Computed values

rock-salt SnTe [Fm-3m] by PBEsol → bulk modulus 48 GPa [experimental value: bulk modulus = 42 GPa (rock-salt)]